Simulation summary

When Ta3V3C [Fd-3m] is calculated with DFT (r2SCAN), the closest Ta–C contact distance is 2.20 Å and the NN V–V separation is 2.51 Å.
When BaCaCuF7 [P21/c] is calculated with DFT (r2SCAN), the closest Cu–F contact distance is 1.87 Å, the closest Ca–F contact distance is 2.18 Å and the closest Ba–F contact distance is 2.58 Å.
We ran DFT (r2SCAN) on CaLaCu₂O₅ [P4/mmm, #123] and found that its closest Cu–O contact distance is 1.91 Å, its closest Ca–O contact distance is 2.46 Å and its closest La–O contact distance is 2.71 Å.
We ran DFT (r2SCAN) on Y₈RhGa₂ [C2/m, #12] and found that its closest Y–Rh contact distance is 2.90 Å and its closest Y–Ga contact distance is 2.97 Å.
When Mg4Sb2O [I4/mmm] is calculated with DFT (r2SCAN), the closest Mg–O contact distance is 2.16 Å and the closest Mg–Sb contact distance is 2.89 Å.
When HfNi₄Au [F4̄3m, #216] is calculated with DFT (r2SCAN), the NN Ni–Ni separation is 2.38 Å, the closest Hf–Ni contact distance is 2.80 Å and the closest Ni–Au contact distance is 2.80 Å.
We ran r²SCAN+rVV10 on Ca₂GaBiP [P2₁/m, #11] and found that its closest Ga–P contact distance is 2.29 Å, its closest Ga–Bi contact distance is 2.75 Å and its closest Ca–P contact distance is 2.79 Å.
We ran r²SCAN+rVV10 on K₃Ce₃ZrS₈ [R3̄m, #166] and found that its closest Zr–S contact distance is 2.61 Å, its closest Ce–S contact distance is 2.83 Å and its closest K–S contact distance is 3.18 Å.